First-principles data

r2SCAN+rVV10 gives an I atom (bonded to Hf; one of 4 alike) of intact adsorbed HfI4 on amorphous SiO2 with 4.1 Si-CH3 per nm² (coverage 0.69 per nm²) (remark: one small patch, and a learned potential made the glass; at best metastable, as a reacted form is lower) a bond length I-Hf of 2.78 Å and a height above the adsorbate-free surface's top heavy atom of 0.4 Å.